First-principles data

V_In + 2 H near the a-HfO2/a-In2O3 interface, at a depth of 3.0 Å in amorphous In2O3 from interface 1; HSE06 (remark: one site in one model); net spin moment (charge state +2): 1 μB; largest Hirshfeld spin of one atom, on O (charge state +2): 0.61 μB
COOH adsorbed on Ru(0001) precovered with 1.3 dmbd per nm², 1.59 nm² cell, dmbd: 2,3-dimethylbutadiene; rev-vdW-DF2; net Bader charge on the adsorbate: -0.48 e; work function change on adsorption: 0.09 eV; highest harmonic wavenumber of the adsorbate: 3521 cm-1
wurtzite GaN (P63mc), Li_Ga–Zn_Ga center, net magnetization 2 μB (q = -1), 1 μB (q = -2); r2SCAN + one-dimensional multiphonon theory with HSE06 coupling (remark: the pair isn't bound at some charges; from an extrapolated curve; near or past the s-wave limit, so it only shows fast capture; such values missed their lab check badly, and real capture can be far faster); direct multiphonon capture cross-section at 300 K (hole capture at charge -2): 1.4e-14 cm²
gas-phase ligand exchange TaCp(CO)4 + AlH3 → TaH(CO)4 + AlH2Cp; transition-state theory with Eckart tunneling on ωB97M-V//ωB97X-D3(BJ) (remark: not checked against measurements; in ωB97M-V at 300 °C it's limited by the products' separation, so only an upper bound); log10 of the rate constant in cm³ molecule⁻¹ s⁻¹ (100 °C, high-pressure limit): -40.1; log10 of the rate constant in cm³ molecule⁻¹ s⁻¹ (200 °C, high-pressure limit): -33.1; log10 of the rate constant in cm³ molecule⁻¹ s⁻¹ (300 °C, high-pressure limit): -28.5; log10 of the rate constant in cm³ molecule⁻¹ s⁻¹ (400 °C, high-pressure limit): -25.2